First-principles data

We ran PBE0-D3(BJ) on the gas-phase reaction AlMe2I → AlMe2 + I (remark: not checked against measurements) and found that its BDE at 298 K is 354.6 kJ/mol and its entropy of reaction at 298 K and 1 bar is 121 J/(mol K). We ran ωB97M(2)//PBE0-D3(BJ) on the gas-phase reaction InMe2(GeH3) → InMe2 + GeH3 (remark: not checked against measurements) and found that its BDE at 298 K is 258.2 kJ/mol. We ran ωB97M(2)//PBE0-D3(BJ) on the gas-phase reaction TiEt(OMe)3 → TiEt(OMe)2 + OMe (remark: not checked against measurements) and found that its BDE at 298 K is 432.0 kJ/mol. When the gas-phase reaction PH2(NEtMe) → PH2 + NEtMe is calculated with CCSD(T)//PBE0-D3(BJ) (remark: not checked against measurements), the BDE at 298 K is 273.9 kJ/mol. We ran PBE0-D3(BJ) on the gas-phase reaction InMe2(iPr) → InMe2 + iPr (remark: not checked against measurements) and found that its BDE at 298 K is 209.7 kJ/mol and its entropy of reaction at 298 K and 1 bar is 173 J/(mol K). We ran r2SCAN-D4//PBE0-D3(BJ) on the gas-phase reaction BiEtCl2 → BiCl2 + Et (remark: not checked against measurements) and found that its BDE at 298 K is 179.8 kJ/mol. We ran ωB97M(2)//PBE0-D3(BJ) on the gas-phase reaction TeH(OSiMe3) → TeH + OSiMe3 (remark: not checked against measurements; spin-orbit coupling is treated only roughly) and found that its BDE at 298 K is 265.9 kJ/mol. We ran PBE0-D3(BJ) on the gas-phase reaction Ag(dmae) → Ag + dmae (dmae: 2-dimethylaminoethoxo) (remark: not checked against measurements) and found that its BDE at 298 K is 184.6 kJ/mol and its entropy of reaction at 298 K and 1 bar is 136 J/(mol K). When the gas-phase reaction ReCp(C2H4)(CO)2 → ReCp(C2H4)(CO) + CO is calculated with ωB97M-V//PBE0-D3(BJ) (remark: not checked against measurements), the BDE at 298 K is 233.7 kJ/mol, the reaction free energy at 298 K and 1 bar is 186 kJ/mol, the reaction free energy at 500 K and 1 bar is 153 kJ/mol and the reaction free energy at 700 K and 1 bar is 121 kJ/mol. We ran PBE0-D3(BJ) on the gas-phase reaction Si(NMe2)3(OtBu) → Si(NMe2)2(OtBu) + NMe2 (remark: not checked against measurements) and found that its BDE at 298 K is 393.2 kJ/mol and its entropy of reaction at 298 K and 1 bar is 214 J/(mol K). We ran ωB97M(2)//PBE0-D3(BJ) on the gas-phase reaction BCl3(NMe3) → BCl3 + NMe3 (remark: this method missed its lab check) and found that its BDE at 298 K is 135.9 kJ/mol. When the gas-phase reaction SbH2(NMe2) → SbH2 + NMe2 is calculated with CCSD(T)//PBE0-D3(BJ) (remark: not checked against measurements), the BDE at 298 K is 207.1 kJ/mol.